Computed values

DFT-r2SCAN run on TaSi5C3Ge3 (space group No. 8) finished: average of the 4 shortest interatomic distances from the Ta site = 2.414 Å